Calculated properties

gaseous Cu(OEt), name: ethoxocopper
functional: ωB97M-V//ωB97X-D3(BJ)
Cu 4s character of the excess-electron orbital in the relaxed anion: 70 %
O 2p character of the excess-electron orbital in the relaxed anion: 8 %
Cu 3d character of the excess-electron orbital in the relaxed anion: 5 %
proportion of the additional electron's orbital in the relaxed negative ion not described by the free atoms' occupied shells: 15 %
root-mean-square (RMS) radius of the orbital occupied by the extra electron in the geometry-optimized anion: 2.2 angstrom

gaseous Cu(NEt2), name: (diethylamido)copper
functional: ωB97M-V//ωB97X-D3(BJ)
Cu 4s character of the excess-electron orbital in the relaxed anion: 66 %
N 2p character of the excess-electron orbital in the relaxed anion: 8 %
Cu 3d character of the excess-electron orbital in the relaxed anion: 4 %
proportion of the additional electron's orbital in the relaxed negative ion not described by the free atoms' occupied shells: 16 %
root-mean-square (RMS) radius of the orbital occupied by the extra electron in the geometry-optimized anion: 2.4 angstrom